According to DFT-PBEsol, a (110)-oriented surface of AlGaInP3 (Cmc21, No. 36) (7.7 Å film) has an ionization energy of 5.54 eV.
According to DFT (r2SCAN), Ta substituting for Zr (6-fold site) in Sc2Zr3C4 (C2/m) (1 in 9) has an energy of substitution of -0.05 eV.